Computed values

amorphous SiO2 surface with 1.4 free OH/nm², etch step (*O)2SiF2 + HF(g) + H2O(g) → (*O)SiF3 + *OH + H2O(g) (HF breaking the Si-O back bond, with H2O as the proton's relay; once the site has reacted with 1 HF), at the Si atom initially bonded to two F (1.58, 1.58 Å) and two O (1.59, 1.60 Å), 1.60 Å bond cleaved, 1.45 nm² surface cell
functional: HSE06-D3(BJ)//r2SCAN+rVV10 with a ωB97M-V cluster correction
remark: not checked against measurements; a better way to the gas may need less; one patch of a glass that a learned potential made; one site of one small amorphous model; the surface is metastable, as it has a lower form
E_des of the gaseous product: 1.16 eV

amorphous In-Ga-Zn oxide (In:Ga:Zn = 1:1:4), Zn atom (bonded to 3 O; to 4 O without the defect; 1.73 Å from the defect) at an O vacancy (charge 0; the missing O was bonded to 1 In and 2 Zn; nearest metals Zn at 1.6 Å, Zn at 1.7 Å, In at 1.8 Å, Zn at 2.8 Å and In at 3.0 Å)
functional: r2SCAN meta-GGA
remark: not checked against measurements; a learned potential made the glass; with the core hole its sign may differ
Zn 1s binding energy shift in the initial-state approximation, relative to the Zn mean in the pristine film: 0.68 eV
defect-induced initial-state shift in the Zn 1s binding energy of the same atom: 0.53 eV